Crystal & Case & Method & Remark & Result \\
\hline
β-Ga$_2$O$_3$:Br (C2/m) with [Br] = 3.2×10²¹ cm⁻³ (5.56% of the O sites) & periodic array of neutral dopants, site beside 3 Ga (1 of them tetrahedral), at the undoped r2SCAN lattice, no spin-orbit coupling & TASK on r²SCAN geometries & not checked against measurements; forms that distort the whole host were lower & dopant scattering potential for electrons (rms matrix element times cell volume, between states 0.87 Å⁻¹ apart and 1.74 eV from the band edge) 61 eV Å³ \\
tin-doped Si$_3$Ge (P-4m2) with [Sn_Ge] = 1.5×10²¹ cm⁻³ (12.5% of that sublattice) & ordered alloy, periodic array of neutral dopants, at the undoped r2SCAN lattice, no spin-orbit coupling & r²SCAN & not checked against measurements & dopant scattering potential for electrons (rms matrix element times cell volume, between states 1.14 Å⁻¹ apart and 0.20 eV from the band edge) 7 eV Å³ \\
P63mc 4H-SiC with 6.25% Sn occupancy of the Si sublattice (3.0×10²¹ cm⁻³) & periodic array of neutral dopants, site beside 4 C (hexagonal), at the undoped r2SCAN lattice, site symmetry 3m, no spin-orbit coupling & LAK on r²SCAN geometries & not checked against measurements; another form is close in energy, and other methods may prefer it & dopant scattering potential for electrons (rms matrix element times cell volume, between states 1.18 Å⁻¹ apart and 0.00 eV from the band edge) 19 eV Å³ \\
Ge (Fd-3m) doped with 0.781 at.% substitutional As (3.4×10²⁰ cm⁻³) & periodic array of neutral dopants, at the undoped r2SCAN lattice, no spin-orbit coupling, conduction band edge taken at L & r²SCAN & not checked against measurements & dopant scattering potential for electrons (rms matrix element times cell volume, between states 0.96 Å⁻¹ apart and 0.02 eV from the band edge) 140 eV Å³ \\